Relaxed structures from a DFT study of these cases:
- Mo(CO)6 adsorbed on a full inhibitor layer of 2,2,6,6-tetramethyl-3,5-heptanedione (enol) (bound by Hthd → C11H19O2* + ½ H2; 1.7 per nm²) on bare TiN(100)
- the reaction Mo(CO)6 → Mo(CO)5* + CO* at a full inhibitor layer of 2,2,6,6-tetramethyl-3,5-heptanedione (enol) (bound by Hthd → C11H19O2* + ½ H2; 1.7 per nm²) on bare TiN(100)
- the reaction [C11H19O2]* + Mo(CO)6 → [C11H19O2]Mo(CO)5* + CO at a full inhibitor layer of 2,2,6,6-tetramethyl-3,5-heptanedione (enol) (bound by Hthd → C11H19O2* + ½ H2; 1.7 per nm²) on bare TiN(100)
- Mo(CO)6 adsorbed on a full inhibitor layer of 2,2,6,6-tetramethyl-3,5-heptanedione (enol) (bound by Hthd → C11H19O2* + ½ H2; 1.7 per nm²), less one molecule per cell, on bare TiN(100)
- the reaction [C11H19O2]* + Mo(CO)6 → [C11H19O2]Mo(CO)5* + CO at a full inhibitor layer of 2,2,6,6-tetramethyl-3,5-heptanedione (enol) (bound by Hthd → C11H19O2* + ½ H2; 1.7 per nm²), less one molecule per cell, on bare TiN(100)

They can include metastable forms and reference structures, such as a clean host or a free molecule. Learned potentials proposed many of the starting structures, and made any amorphous part.

A slab (C39H57MoN80O12Ti80), relaxed in r2SCAN+rVV10 with the first 80 atoms held:
269
Lattice="13.3585 0 0 0 13.3585 0 0 0 30" pbc="T T F"
N 0 0 6
N 6.679 0 6
Ti 4.676 0.668 6
Ti 11.355 0.668 6
N 2.672 1.336 6
N 9.351 1.336 6
Ti 0.668 2.004 6
Ti 7.347 2.004 6
N 5.343 2.672 6
N 12.023 2.672 6
Ti 3.34 3.34 6
Ti 10.019 3.34 6
N 1.336 4.008 6
N 8.015 4.008 6
Ti 6.011 4.676 6
Ti 12.691 4.676 6
N 4.008 5.343 6
N 10.687 5.343 6
Ti 2.004 6.011 6
Ti 8.683 6.011 6
N 0 6.679 6
N 6.679 6.679 6
Ti 4.676 7.347 6
Ti 11.355 7.347 6
N 2.672 8.015 6
N 9.351 8.015 6
Ti 0.668 8.683 6
Ti 7.347 8.683 6
N 5.343 9.351 6
N 12.023 9.351 6
Ti 3.34 10.019 6
Ti 10.019 10.019 6
N 1.336 10.687 6
N 8.015 10.687 6
Ti 6.011 11.355 6
Ti 12.691 11.355 6
N 4.008 12.023 6
N 10.687 12.023 6
Ti 2.004 12.691 6
Ti 8.683 12.691 6
Ti 0 0 8.112
Ti 6.679 0 8.112
N 4.676 0.668 8.112
N 11.355 0.668 8.112
Ti 2.672 1.336 8.112
Ti 9.351 1.336 8.112
N 0.668 2.004 8.112
N 7.347 2.004 8.112
Ti 5.343 2.672 8.112
Ti 12.023 2.672 8.112
N 3.34 3.34 8.112
N 10.019 3.34 8.112
Ti 1.336 4.008 8.112
Ti 8.015 4.008 8.112
N 6.011 4.676 8.112
N 12.691 4.676 8.112
Ti 4.008 5.343 8.112
Ti 10.687 5.343 8.112
N 2.004 6.011 8.112
N 8.683 6.011 8.112
Ti 0 6.679 8.112
Ti 6.679 6.679 8.112
N 4.676 7.347 8.112
N 11.355 7.347 8.112
Ti 2.672 8.015 8.112
Ti 9.351 8.015 8.112
N 0.668 8.683 8.112
N 7.347 8.683 8.112
Ti 5.343 9.351 8.112
Ti 12.023 9.351 8.112
N 3.34 10.019 8.112
N 10.019 10.019 8.112
Ti 1.336 10.687 8.112
Ti 8.015 10.687 8.112
N 6.011 11.355 8.112
N 12.691 11.355 8.112
Ti 4.008 12.023 8.112
Ti 10.687 12.023 8.112
N 2.004 12.691 8.112
N 8.683 12.691 8.112
Ti 4.708 0.672 10.229
Ti 11.387 0.673 10.226
N 2.673 1.34 10.245
N 9.35 1.332 10.245
Ti 0.636 1.998 10.226
Ti 7.315 1.999 10.228
Ti 3.361 3.331 10.236
Ti 10.037 3.323 10.22
N 1.338 4.004 10.246
N 8.021 4.002 10.237
Ti 6.007 4.659 10.209
Ti 12.686 4.675 10.239
N 4 5.343 10.238
N 10.687 5.345 10.243
Ti 1.98 6.023 10.216
Ti 8.684 6.014 10.225
N 6.68 6.676 10.234
Ti 4.68 7.339 10.219
Ti 11.382 7.356 10.226
N 2.666 8.016 10.241
N 9.357 8.015 10.241
Ti 0.64 8.674 10.226
Ti 7.343 8.691 10.219
N 5.342 9.354 10.234
Ti 3.339 10.016 10.225
Ti 10.043 10.007 10.216
N 1.336 10.685 10.243
N 8.023 10.688 10.238
Ti 6.015 11.371 10.209
Ti 12.695 11.356 10.239
N 4.002 12.029 10.237
N 10.685 12.026 10.246
Ti 1.986 12.707 10.22
Ti 8.662 12.699 10.236
N 6.682 0 10.265
N 5.341 2.671 10.265
N 12.021 2.675 10.266
N 13.357 6.675 10.265
N 12.024 9.356 10.265
N 0.002 13.355 10.266
Ti 2.683 1.343 12.231
Ti 9.34 1.329 12.231
Ti 1.329 4.016 12.236
Ti 8.012 4.023 12.219
Ti 4.012 5.341 12.223
Ti 10.687 5.34 12.233
Ti 6.682 6.691 12.225
Ti 2.678 8.017 12.228
Ti 9.344 8.014 12.228
Ti 5.341 9.339 12.225
Ti 1.335 10.69 12.233
Ti 8.011 10.689 12.223
Ti 4.011 12.008 12.219
Ti 10.693 12.015 12.236
N 4.651 0.663 12.328
N 11.335 0.653 12.323
N 0.687 2.019 12.323
N 7.371 2.009 12.328
N 9.998 3.347 12.339
N 6.014 4.696 12.32
N 12.688 4.676 12.349
N 2.024 6.009 12.344
N 11.333 7.335 12.326
N 0.69 8.695 12.326
N 9.999 10.021 12.344
N 6.008 11.335 12.32
N 12.693 11.355 12.349
N 2.024 12.684 12.339
Ti 0.005 0.008 12.421
Ti 6.67 0.001 12.426
Ti 5.352 2.671 12.426
Ti 12.017 2.664 12.421
N 3.325 3.351 12.378
N 8.679 6.013 12.392
Ti -0.001 6.689 12.42
N 4.677 7.345 12.389
N 7.346 8.685 12.388
Ti 12.024 9.342 12.42
N 3.343 10.018 12.392
N 8.697 12.68 12.378
O 0.069 0.117 14.381
O 11.953 2.555 14.381
O 5.519 2.687 14.388
O 0.03 6.76 14.385
O 11.991 9.272 14.385
O 6.504 13.343 14.389
H 6.543 5.081 14.653
H 5.484 10.946 14.658
H 2.74 0.435 14.799
H 9.284 2.242 14.801
H 1.787 4.968 14.814
H 10.231 11.061 14.813
H 10.312 4.44 14.869
H 1.716 11.594 14.866
H 7.908 4.192 15.337
H 4.118 11.838 15.336
H 4.242 4.651 15.362
H 7.784 11.381 15.368
H 0.292 4.288 15.474
H 11.728 11.743 15.469
C 6.181 0.105 15.612
C 0.176 0.427 15.607
C 11.848 2.246 15.608
C 5.843 2.567 15.611
C 7.001 4.745 15.585
C 0.04 6.986 15.631
H 2.758 7.059 15.647
C 11.979 9.045 15.631
C 5.024 11.285 15.588
C 1.227 4.787 15.737
H 9.26 8.973 15.659
C 10.793 11.244 15.734
C 2.564 0.599 15.868
C 9.461 2.076 15.87
C 10.55 4.36 15.934
C 1.476 11.673 15.93
H 9.615 1.006 16.035
H 2.41 1.668 16.036
H 11.478 4.906 16.111
H 0.547 11.126 16.105
C 6.013 1.336 16.25
H 7.294 5.62 16.17
O 6.017 8.011 16.152
H 4.729 10.411 16.174
C 12.692 1.337 16.252
C 10.681 2.889 16.346
C 12.688 8.015 16.254
C 1.345 13.144 16.344
H 3.469 0.307 16.399
H 8.557 2.367 16.402
C 6 3.881 16.372
H 1.81 4.112 16.363
C 4.655 4.601 16.373
C 7.368 11.43 16.378
H 10.211 11.921 16.36
C 6.024 12.15 16.374
H 9.757 4.849 16.502
C 0.968 6.107 16.471
C 11.054 9.927 16.472
H 2.268 11.183 16.499
C 2.268 6.921 16.616
C 9.755 9.114 16.625
H 4.785 5.62 16.739
H 7.238 10.412 16.744
H 3.935 4.093 17.018
H 2.055 7.905 17.04
H 8.088 11.938 17.024
H 9.969 8.131 17.051
H 6.013 1.337 17.328
H 12.694 1.338 17.329
H 2.958 6.401 17.28
C 6.016 8.011 17.298
H 12.687 8.014 17.332
H 9.069 9.636 17.291
C 6.473 3.709 17.814
H 12.782 5.377 17.837
H 12.606 10.659 17.827
C 5.55 12.325 17.815
C 10.783 2.788 17.867
H 7.428 3.187 17.881
C 0.423 5.813 17.874
C 11.606 10.226 17.87
H 4.594 12.848 17.881
C 1.244 13.243 17.865
H 1.265 0.921 18.205
H 10.762 1.751 18.206
H 11.697 3.256 18.24
H 0.331 12.775 18.24
H 9.935 3.305 18.323
H 6.603 4.694 18.264
H 5.419 11.341 18.267
H 2.093 12.726 18.32
H 5.741 3.169 18.418
H 1.086 5.104 18.375
H 10.946 10.939 18.372
H 6.281 12.865 18.42
H 0.381 6.71 18.494
H 11.648 9.332 18.495
O 3.314 9.73 19.221
O 8.711 6.3 19.251
C 7.736 6.895 19.308
C 4.289 9.134 19.289
Mo 6.011 8.014 19.357
C 4.815 6.348 19.489
C 7.204 9.682 19.492
O 4.125 5.451 19.652
O 7.897 10.577 19.658
C 6.007 8.016 21.41
O 6.001 8.017 22.552

A slab (C39H57MoN80O12Ti80), relaxed in r2SCAN+rVV10 with the first 80 atoms held:
269
Lattice="13.3585 0 0 0 13.3585 0 0 0 30" pbc="T T F"
N 0 0 6
N 6.679 0 6
Ti 4.676 0.668 6
Ti 11.355 0.668 6
N 2.672 1.336 6
N 9.351 1.336 6
Ti 0.668 2.004 6
Ti 7.347 2.004 6
N 5.343 2.672 6
N 12.023 2.672 6
Ti 3.34 3.34 6
Ti 10.019 3.34 6
N 1.336 4.008 6
N 8.015 4.008 6
Ti 6.011 4.676 6
Ti 12.691 4.676 6
N 4.008 5.343 6
N 10.687 5.343 6
Ti 2.004 6.011 6
Ti 8.683 6.011 6
N 0 6.679 6
N 6.679 6.679 6
Ti 4.676 7.347 6
Ti 11.355 7.347 6
N 2.672 8.015 6
N 9.351 8.015 6
Ti 0.668 8.683 6
Ti 7.347 8.683 6
N 5.343 9.351 6
N 12.023 9.351 6
Ti 3.34 10.019 6
Ti 10.019 10.019 6
N 1.336 10.687 6
N 8.015 10.687 6
Ti 6.011 11.355 6
Ti 12.691 11.355 6
N 4.008 12.023 6
N 10.687 12.023 6
Ti 2.004 12.691 6
Ti 8.683 12.691 6
Ti 0 0 8.112
Ti 6.679 0 8.112
N 4.676 0.668 8.112
N 11.355 0.668 8.112
Ti 2.672 1.336 8.112
Ti 9.351 1.336 8.112
N 0.668 2.004 8.112
N 7.347 2.004 8.112
Ti 5.343 2.672 8.112
Ti 12.023 2.672 8.112
N 3.34 3.34 8.112
N 10.019 3.34 8.112
Ti 1.336 4.008 8.112
Ti 8.015 4.008 8.112
N 6.011 4.676 8.112
N 12.691 4.676 8.112
Ti 4.008 5.343 8.112
Ti 10.687 5.343 8.112
N 2.004 6.011 8.112
N 8.683 6.011 8.112
Ti 0 6.679 8.112
Ti 6.679 6.679 8.112
N 4.676 7.347 8.112
N 11.355 7.347 8.112
Ti 2.672 8.015 8.112
Ti 9.351 8.015 8.112
N 0.668 8.683 8.112
N 7.347 8.683 8.112
Ti 5.343 9.351 8.112
Ti 12.023 9.351 8.112
N 3.34 10.019 8.112
N 10.019 10.019 8.112
Ti 1.336 10.687 8.112
Ti 8.015 10.687 8.112
N 6.011 11.355 8.112
N 12.691 11.355 8.112
Ti 4.008 12.023 8.112
Ti 10.687 12.023 8.112
N 2.004 12.691 8.112
N 8.683 12.691 8.112
Ti 4.706 0.673 10.225
Ti 11.383 0.672 10.226
N 2.673 1.34 10.242
N 9.35 1.331 10.243
Ti 0.637 1.998 10.224
Ti 7.318 1.994 10.227
Ti 3.359 3.335 10.233
Ti 10.038 3.322 10.215
N 1.338 4.005 10.245
N 8.02 4.002 10.236
Ti 6.005 4.659 10.211
Ti 12.687 4.677 10.237
N 4 5.342 10.237
N 10.687 5.345 10.241
Ti 1.983 6.023 10.221
Ti 8.685 6.017 10.223
N 6.682 6.677 10.235
Ti 4.679 7.337 10.22
Ti 11.382 7.357 10.225
N 2.667 8.015 10.242
N 9.356 8.016 10.241
Ti 0.641 8.673 10.227
Ti 7.342 8.694 10.22
N 5.341 9.355 10.238
Ti 3.339 10.014 10.224
Ti 10.039 10.008 10.221
N 1.336 10.684 10.241
N 8.022 10.689 10.24
Ti 6.018 11.374 10.218
Ti 12.694 11.355 10.238
N 4.003 12.027 10.239
N 10.684 12.025 10.246
Ti 1.985 12.705 10.215
Ti 8.662 12.697 10.238
N 6.681 0 10.269
N 5.341 2.671 10.259
N 12.022 2.674 10.263
N -0.001 6.675 10.267
N 12.024 9.355 10.266
N 0.001 13.355 10.263
Ti 2.68 1.342 12.226
Ti 9.341 1.329 12.232
Ti 1.329 4.016 12.235
Ti 8.011 4.02 12.213
Ti 4.016 5.337 12.232
Ti 10.687 5.341 12.23
Ti 6.684 6.69 12.224
Ti 2.678 8.014 12.23
Ti 9.346 8.015 12.228
Ti 5.34 9.343 12.229
Ti 1.335 10.689 12.231
Ti 8.005 10.694 12.234
Ti 4.011 12.011 12.219
Ti 10.694 12.013 12.238
N 4.652 0.658 12.325
N 11.335 0.651 12.319
N 0.688 2.019 12.318
N 7.37 2.013 12.327
N 10.001 3.348 12.329
N 6.023 4.693 12.328
N 12.687 4.675 12.348
N 11.333 7.336 12.326
N 0.69 8.693 12.327
N 9.999 10.02 12.349
N 6.002 11.339 12.346
N 12.693 11.354 12.348
N 2.024 12.683 12.331
Ti 0.005 0.007 12.414
Ti 6.669 0.007 12.434
Ti 5.349 2.667 12.407
Ti 12.02 2.664 12.414
N 3.324 3.348 12.366
N 2.023 6.008 12.352
N 8.681 6.012 12.394
Ti 13.357 6.688 12.426
N 4.68 7.346 12.386
N 7.344 8.684 12.389
Ti 12.026 9.342 12.422
N 3.341 10.018 12.394
N 8.696 12.682 12.378
O 0.08 0.123 14.366
O 6.557 0.053 14.425
O 11.961 2.527 14.366
O 5.433 2.646 14.366
O 0.006 6.754 14.395
O 12.009 9.267 14.39
H 9.265 2.349 14.571
H 5.341 5.104 14.604
H 2.741 0.421 14.695
H 1.626 4.919 14.808
H 10.272 11.055 14.764
H 1.74 11.628 14.829
H 10.307 4.405 14.853
H 6.273 10.941 14.935
H 3.756 4.571 15.198
H 7.978 11.347 15.174
H 11.768 11.754 15.404
H 0.154 4.197 15.469
C 4.745 4.921 15.501
C 0.194 0.433 15.592
H 9.576 0.93 15.599
C 9.395 2.008 15.604
C 11.804 2.185 15.579
C 5.607 2.579 15.619
C 13.309 6.933 15.648
C 11.958 9.038 15.635
C 6.367 0.199 15.67
C 1.082 4.704 15.733
H 9.266 8.997 15.727
C 7.035 11.146 15.69
C 10.83 11.269 15.681
C 2.602 0.625 15.763
H 7.437 4.504 15.752
H 2.599 7.024 15.759
H 2.458 1.701 15.899
C 10.452 4.264 15.927
C 1.553 11.71 15.903
H 4.636 5.862 16.035
H 8.459 2.191 16.131
H 0.659 11.129 16.136
C 12.666 1.302 16.241
H 11.348 4.814 16.218
H 3.521 0.341 16.274
C 5.977 1.403 16.278
C 10.568 2.769 16.253
H 1.686 4.025 16.34
C 12.597 7.966 16.267
H 7.161 10.256 16.306
H 10.247 11.966 16.284
C 1.4 13.184 16.3
C 5.451 3.898 16.389
H 9.601 4.705 16.448
H 2.396 11.259 16.433
C 0.819 6.002 16.501
C 11.075 9.977 16.464
H 4.554 11.645 16.616
C 6.62 12.33 16.562
C 6.86 4.433 16.678
C 2.135 6.767 16.715
O 5.194 8.267 16.67
C 9.751 9.224 16.682
H 6.798 5.436 17.111
H 8.62 13.01 17.108
H 9.926 8.285 17.212
H 12.645 1.289 17.319
H 2.837 6.148 17.279
H 1.957 7.691 17.271
H 12.551 7.942 17.344
H 9.071 9.835 17.277
C 5.34 11.942 17.313
H 5.976 1.423 17.359
H 7.401 3.792 17.377
H 3.69 3.301 17.53
C 7.714 12.647 17.592
C 4.683 3.724 17.701
H 12.664 10.761 17.745
C 10.54 2.553 17.764
H 12.577 5.245 17.786
C 5.217 8.152 17.808
C 11.67 10.32 17.835
C 1.35 13.32 17.82
C 0.218 5.672 17.871
H 4.964 12.756 17.936
H 10.541 1.491 18.017
H 5.551 11.089 17.964
H 1.333 1.01 18.127
H 9.63 2.992 18.179
H 4.559 4.698 18.183
H 7.964 11.749 18.16
H 0.472 12.825 18.242
H 7.388 0.051 18.302
H 11.394 3.025 18.255
H 11.022 11.043 18.336
H 2.237 12.858 18.257
H 5.212 3.08 18.406
H 0.856 4.944 18.377
H 0.161 6.549 18.518
H 11.743 9.446 18.483
O 7.134 5.48 19.934
C 6.467 6.407 19.888
Mo 5.263 8.074 19.865
C 6.952 9.239 19.861
C 4.019 9.71 19.866
O 7.913 9.86 19.89
O 3.312 10.608 19.855
C 3.623 6.843 19.996
O 2.727 6.146 20.131
C 5.311 8.121 21.917
O 5.335 8.155 23.059

A slab (C39H57MoN80O12Ti80), relaxed in r2SCAN+rVV10 with the first 80 atoms held:
269
Lattice="13.3585 0 0 0 13.3585 0 0 0 30" pbc="T T F"
N 0 0 6
N 6.679 0 6
Ti 4.676 0.668 6
Ti 11.355 0.668 6
N 2.672 1.336 6
N 9.351 1.336 6
Ti 0.668 2.004 6
Ti 7.347 2.004 6
N 5.343 2.672 6
N 12.023 2.672 6
Ti 3.34 3.34 6
Ti 10.019 3.34 6
N 1.336 4.008 6
N 8.015 4.008 6
Ti 6.011 4.676 6
Ti 12.691 4.676 6
N 4.008 5.343 6
N 10.687 5.343 6
Ti 2.004 6.011 6
Ti 8.683 6.011 6
N 0 6.679 6
N 6.679 6.679 6
Ti 4.676 7.347 6
Ti 11.355 7.347 6
N 2.672 8.015 6
N 9.351 8.015 6
Ti 0.668 8.683 6
Ti 7.347 8.683 6
N 5.343 9.351 6
N 12.023 9.351 6
Ti 3.34 10.019 6
Ti 10.019 10.019 6
N 1.336 10.687 6
N 8.015 10.687 6
Ti 6.011 11.355 6
Ti 12.691 11.355 6
N 4.008 12.023 6
N 10.687 12.023 6
Ti 2.004 12.691 6
Ti 8.683 12.691 6
Ti 0 0 8.112
Ti 6.679 0 8.112
N 4.676 0.668 8.112
N 11.355 0.668 8.112
Ti 2.672 1.336 8.112
Ti 9.351 1.336 8.112
N 0.668 2.004 8.112
N 7.347 2.004 8.112
Ti 5.343 2.672 8.112
Ti 12.023 2.672 8.112
N 3.34 3.34 8.112
N 10.019 3.34 8.112
Ti 1.336 4.008 8.112
Ti 8.015 4.008 8.112
N 6.011 4.676 8.112
N 12.691 4.676 8.112
Ti 4.008 5.343 8.112
Ti 10.687 5.343 8.112
N 2.004 6.011 8.112
N 8.683 6.011 8.112
Ti 0 6.679 8.112
Ti 6.679 6.679 8.112
N 4.676 7.347 8.112
N 11.355 7.347 8.112
Ti 2.672 8.015 8.112
Ti 9.351 8.015 8.112
N 0.668 8.683 8.112
N 7.347 8.683 8.112
Ti 5.343 9.351 8.112
Ti 12.023 9.351 8.112
N 3.34 10.019 8.112
N 10.019 10.019 8.112
Ti 1.336 10.687 8.112
Ti 8.015 10.687 8.112
N 6.011 11.355 8.112
N 12.691 11.355 8.112
Ti 4.008 12.023 8.112
Ti 10.687 12.023 8.112
N 2.004 12.691 8.112
N 8.683 12.691 8.112
Ti 4.708 0.681 10.227
Ti 11.38 0.683 10.223
N 2.673 1.34 10.234
N 9.348 1.335 10.244
Ti 0.639 2 10.227
Ti 7.321 2.007 10.237
Ti 3.356 3.329 10.237
Ti 10.026 3.328 10.23
N 1.337 4.005 10.247
Ti 6.01 4.65 10.228
Ti 12.687 4.673 10.244
N 4.001 5.341 10.245
N 10.687 5.346 10.244
Ti 1.979 6.021 10.222
Ti 8.686 6.024 10.231
N 6.68 6.676 10.236
Ti 4.682 7.344 10.221
Ti 11.379 7.359 10.231
N 2.665 8.012 10.241
N 9.357 8.015 10.237
Ti 0.64 8.669 10.224
Ti 7.343 8.693 10.233
N 5.344 9.351 10.239
Ti 3.348 10.007 10.225
Ti 10.036 9.997 10.226
N 1.339 10.683 10.236
N 8.023 10.689 10.238
Ti 6.015 11.359 10.222
Ti 12.692 11.356 10.223
N 4.006 12.027 10.233
N 10.683 12.026 10.241
Ti 1.991 12.709 10.207
Ti 8.664 12.701 10.23
N 0 13.357 10.25
N 6.681 -0.001 10.257
N 5.341 2.672 10.274
N 12.019 2.678 10.27
N 8.019 4.007 10.25
N 13.356 6.673 10.272
N 12.025 9.356 10.262
Ti 2.678 1.344 12.227
Ti 9.341 1.337 12.237
Ti 1.323 4.018 12.239
Ti 4.015 5.332 12.236
Ti 10.69 5.336 12.23
Ti 6.682 6.691 12.223
Ti 2.672 8.009 12.228
Ti 1.346 10.689 12.219
Ti 8.005 10.693 12.233
Ti 4.015 12.009 12.209
Ti 10.693 12.016 12.229
N 11.335 0.649 12.312
N 4.655 0.654 12.32
N 0.686 2.017 12.318
N 7.362 2.014 12.337
N 10.005 3.351 12.346
Ti 7.997 4.031 12.267
N 11.347 7.342 12.314
Ti 9.361 8.023 12.274
N 0.692 8.694 12.325
Ti 5.326 9.337 12.271
N 10.008 10.037 12.339
N 6.002 11.337 12.337
N 12.698 11.356 12.321
N 2.025 12.677 12.301
Ti 6.676 0.003 12.4
Ti 12.021 2.649 12.437
Ti 5.349 2.657 12.449
N 3.323 3.347 12.374
N 6.005 4.693 12.351
N 12.686 4.674 12.363
N 2.017 6.008 12.363
N 8.684 6.02 12.355
Ti 13.349 6.697 12.442
N 4.671 7.334 12.361
N 7.346 8.685 12.367
Ti 12.038 9.362 12.416
N 3.335 10.018 12.386
N 8.7 12.684 12.353
Ti 0.005 13.352 12.379
O 0.086 0.057 14.318
H 2.64 0.474 14.276
O 11.957 2.429 14.398
O 13.305 6.804 14.419
O 12.07 9.401 14.389
O 6.628 13.356 14.354
H 9.342 2.277 14.52
O 5.371 2.568 14.465
O 9.517 8.078 14.541
O 5.351 8.939 14.703
H 6.927 10.866 14.67
O 7.696 4.658 14.759
H 1.461 4.872 14.916
H 10.282 11.063 14.903
H 1.211 11.401 15.02
H 8.425 11.728 15.045
H 11.82 11.93 15.035
H 10.45 4.309 15.128
H 5.217 4.922 15.119
H 2.93 11.769 15.135
C 2.626 0.836 15.308
H 2.332 1.887 15.332
H 9.524 0.745 15.426
H 3.594 4.312 15.357
C 7.412 5.572 15.41
C 8.742 7.797 15.36
C 6.013 8.287 15.394
C 0.304 0.384 15.525
C 9.395 1.827 15.517
H 13.265 4.301 15.523
C 7.576 11.206 15.481
C 6.432 0.03 15.602
C 11.825 2.019 15.595
C 12.103 9.242 15.644
C 11.009 11.477 15.605
H 3.634 0.725 15.702
C 5.437 2.316 15.705
C 13.254 7.018 15.668
C 1.982 11.818 15.676
C 0.865 4.725 15.822
H 2.585 6.869 15.844
C 4.509 4.601 15.879
H 8.439 2.018 16.009
H 7.935 10.339 16.031
H 4.872 11.225 16.018
C 1.649 13.28 16.072
C 12.769 1.195 16.231
C 10.422 4 16.176
H 10.528 12.255 16.201
C 5.89 1.121 16.268
C 10.554 2.481 16.295
C 12.635 8.115 16.274
C 6.805 12.144 16.404
H 1.378 4.008 16.463
H 4.279 5.442 16.521
C 11.532 10.371 16.518
H 2.078 11.169 16.547
H 9.474 4.317 16.606
C 0.685 6.055 16.556
Mo 7.279 7.243 16.615
C 5.01 3.41 16.691
H 11.224 4.508 16.71
C 2.043 6.74 16.785
H 9.592 9.433 16.815
H 0.058 11.373 16.886
C 5.503 11.478 16.871
H 2.957 2.762 17.072
H 7.128 3.909 17.084
H 1.903 7.722 17.243
H 5.815 1.039 17.342
H 12.787 1.167 17.31
H 8.576 13.034 17.31
H 12.639 8.13 17.353
C 10.409 9.834 17.406
H 5.717 10.557 17.417
H 2.65 6.136 17.461
C 12.598 10.948 17.452
H 4.939 12.139 17.532
C 1.804 0.131 17.576
C 3.87 2.97 17.622
C 6.208 3.691 17.621
C 7.667 12.515 17.618
C 10.483 2.07 17.764
H 10.57 0.988 17.886
H 1.625 1.169 17.858
H 12.356 5.539 17.867
C 0.049 5.817 17.932
C 8.583 6.354 17.939
C 5.688 6.855 17.889
H 2.821 13.232 17.878
C 7.473 8.728 18.019
H 10.014 10.644 18.024
H 10.761 9.043 18.072
H 12.998 10.192 18.13
H 12.152 11.745 18.055
H 1.115 12.858 18.14
H 4.13 2.083 18.201
H 9.523 2.38 18.184
H 6.4 2.817 18.245
H 7.95 11.615 18.162
H 11.272 2.547 18.35
H 3.66 3.779 18.329
H 5.989 4.52 18.291
H 7.132 13.162 18.314
H 0.585 5.01 18.438
H 0.122 6.699 18.571
O 9.298 5.956 18.74
O 4.857 6.827 18.68
O 7.587 9.38 18.96
